Simulation summary

We ran HSE06 on Cs2LiIrBr6 (P-3m1) and found that its calculated bandgap is 3.04 eV.